{"compound": "CsCl-type FeCo", "method": "DFT (PBEsol)", "density of states within about 0.2 eV of the Fermi level [states/eV per atom]": 0.793, "mean Fermi velocity [10⁵ m/s]": 3.716, "spin polarisation near the Fermi level [%]": -59.91, "largest spin moment on one atom [μB]": 2.775, "lab value": "ordered moment 2.9 μB (for Fe, ordered alloy, neutron diffraction and magnetometer)"}
{"compound": "trigonal Ti2CN4", "space_group": "P-3m1, no. 164", "system": "constrained to the Hf2CN4 lattice", "method": "hybrid DFT (HSE06)", "mean distance to the nearest neighbour [Å]": 1.668, "mean distance from the Ti site to its 4 nearest neighbours [Å]": 2.054}
{"compound": "orthorhombic HfTi2N3", "space_group": "Immm, no. 71", "method": "r2SCAN+D3(BJ)-ATM", "volume [Å³/atom]": 10.2}
{"compound": "orthorhombic AlGaAu2O4", "space_group": "Pmma, no. 51", "method": "r2SCAN+D3(BJ)-ATM", "volume [Å³/atom]": 11.5}
{"compound": "cubic RuYRbH6", "space_group": "F-43m, no. 216", "method": "revTPSS", "formation energy [eV/atom]": -0.28}
{"compound": "rhombohedral Sn6Au5Ni", "space_group": "R-3, no. 148", "method": "PET-OMat-S (machine-learned potential)", "volume [Å³/atom]": 22.7}
{"compound": "orthorhombic AlInB2P4", "space_group": "Pmm2, no. 25", "method": "AM05", "volume [Å³/atom]": 16.9}
{"compound": "hexagonal AlAgY", "space_group": "P-6m2, no. 187", "method": "DFT (PBEsol)", "density of states within about 0.4 eV of the Fermi level [states/eV per atom]": 0.635, "shear modulus (Hill average) [GPa]": 44.28, "Young's modulus (Hill average) [GPa]": 112.5, "elastic constant C11 [GPa]": 162.9, "elastic constant C12 [GPa]": 59.57, "elastic constant C13 [GPa]": 52.54}
{"compound": "ScMoSnN", "space_group": "P-3m1", "method": "DFT (PBEsol)", "volume [Å³/atom]": 15.5}
{"compound": "cubic AlBi3O", "space_group": "Pm-3m, no. 221", "method": "RPA@r2SCAN", "formation energy [eV/atom]": 0.02}
{"compound": "In2AlN2P", "space_group": "P3m1", "method": "hybrid DFT (HSE06)", "remark": "doubtful: it includes the strain energy of another functional's geometry", "formation energy [eV/atom]": -0.24}
{"compound": "rhombohedral Lu2AsBi", "space_group": "R-3m, no. 166", "system": "biaxially strained by +2.4% in the (0001) plane", "method": "WC", "density of states within about 0.2 eV of the Fermi level [states/eV per atom]": 0.164, "mean Fermi velocity [10⁵ m/s]": 6.812}
{"compound": "orthorhombic InCd2Co4Mn", "space_group": "Pmmm, no. 47", "method": "PBEsol+DMFT", "calculated band gap [eV]": 0.00}
{"compound": "tetragonal ScAsO4", "space_group": "I4_1/a, no. 88", "method": "hybrid DFT (HSE06)", "formation energy [eV/atom]": -2.36}
{"compound": "Ti4Cr", "space_group": "I4/m", "system": "+1.5% biaxial strain in the (001) plane", "method": "DFT (r2SCAN)", "lowest optical phonon at the zone centre (negative if imaginary) [cm⁻¹]": 70.30}
{"compound": "monoclinic VAlGaInAs4", "space_group": "Pm, no. 6", "system": "under uniaxial strain of +2.4% in the [100] direction, other dimensions fixed", "method": "SevenNet-0 (machine-learned potential)", "remark": "without LO-TO splitting", "highest zone-center phonon frequency [cm-1]": 284}